Q: What does r2SCAN on HSE06 geometries give for a Cu-for-B substitution in cubic BN (charge +1, spin 3/2, about Td symmetry, nucleus: B with 4 N at 1.55 to 1.56 Å, 5.13 Å from the atom with the most spin, mean of 12 alike) (remark: in a test radical the isotropic part was over 25% off the all-electron value)?
A: The isotropic hyperfine parameter a for ¹¹B is 0.00 MHz and the dipolar hyperfine coupling T of ¹¹B (A∥ = a_iso + 2T) is 0.31 MHz.